[r2SCAN+rVV10] Cs2AlReC6N6 (Fm-3m): dS/dΩ of the strongest Raman line within 1800–2800 cm⁻¹ = 1243.4 10⁻⁹ per cm and steradian